Simulation summary

* K$_2$Cu$_2$ThTe$_4$ (space group C2/m): r2SCAN+rVV10 centroid of the occupied Th 5f PDOS (E$_{VBM}$ = 0) -1.68 eV, tellurium 5s occupation number per atom 1.7, centroid of the occupied Te 5s PDOS (E$_{VBM}$ = 0) -11.14 eV, tellurium 5p occupation number per atom 4.8, centroid of the occupied Te 5p PDOS (E$_{VBM}$ = 0) -2.76 eV
* UH2Te (space group Pmmn): r²SCAN centroid of the occupied Te 5s PDOS (E$_{VBM}$ = 0) -11.03 eV, tellurium 5p occupation number per atom 4.1, centroid of the occupied Te 5p PDOS (E$_{VBM}$ = 0) -2.45 eV
* Tl$_2$Cu$_2$MnBr$_6$ (space group C2/m): r2SCAN+U+rVV10 centroid of the occupied Mn 3d PDOS (E$_{VBM}$ = 0) -4.21 eV, bromine 4p occupation number per atom 5.5, centroid of the occupied Br 4p PDOS (E$_{VBM}$ = 0) -3.13 eV
* GdSeI (space group Pmmn): r2SCAN+rVV10 centroid of the occupied I 5p PDOS (E$_{VBM}$ = 0) -1.40 eV
* AgCu$_2$TaSe$_4$ (space group P$\bar{4}$2m): r2SCAN+rVV10 centroid of the occupied Se 4p PDOS (E$_{VBM}$ = 0) -3.26 eV
* RbGeSbSe3 (space group P21/m): r2SCAN+rVV10 centroid of the occupied Sb 5s PDOS (E$_{VBM}$ = 0) -8.14 eV, antimony 5p occupation number per atom 2.4, selenium 4p occupation number per atom 4.6, centroid of the occupied Se 4p PDOS (E$_{VBM}$ = 0) -2.64 eV
* Pb(SH)Br (space group C2/m): r2SCAN+rVV10 centroid of the occupied S 3p PDOS (E$_{VBM}$ = 0) -2.17 eV, bromine 4p occupation number per atom 5.4, centroid of the occupied Br 4p PDOS (E$_{VBM}$ = 0) -1.68 eV
* Cs$_5$AsS$_4$Br$_2$ (space group Amm2): r2SCAN+rVV10 centroid of the occupied S 3p PDOS (E$_{VBM}$ = 0) -1.18 eV, bromine 4p occupation number per atom 5.8, centroid of the occupied Br 4p PDOS (E$_{VBM}$ = 0) -1.66 eV
* RbNaPu$_2$I$_8$ (space group P2/m): r2SCAN+U centroid of the occupied I 5p PDOS (E$_{VBM}$ = 0) -1.39 eV
* Tl$_2$MnGaSe$_4$ (space group I$\bar{4}$): r2SCAN+rVV10 centroid of the occupied Ga 4s PDOS (E$_{VBM}$ = 0) -7.27 eV, gallium 4p occupation number per atom 1.8, selenium 4p occupation number per atom 4.6, centroid of the occupied Se 4p PDOS (E$_{VBM}$ = 0) -2.28 eV
* BiAl2Te4 (space group P4/nnc): r2SCAN+rVV10 centroid of the occupied Te 5s PDOS (E$_{VBM}$ = 0) -10.58 eV, tellurium 5p occupation number per atom 4.4, centroid of the occupied Te 5p PDOS (E$_{VBM}$ = 0) -2.14 eV
* NaMnInBr$_4$ (space group P2$_1$/m): r2SCAN+U+rVV10 centroid of the occupied Br 4p PDOS (E$_{VBM}$ = 0) -2.20 eV